Simulation summary

alpha-AgGaO2 in R-3m / the relaxation of a second structure type (r2SCAN) / computed functional's gap in the chalcopyrite form: 0.45 eV
monoclinic MnNbOF5·4H2O in P2_1, monoclinic / derived from the RPA on the spins' coupling (on r2SCAN+U's orbitals) (remark: too small to rank the orders) / lead of the best antiparallel order over parallel spins by the RPA: 0.5 meV per magnetic atom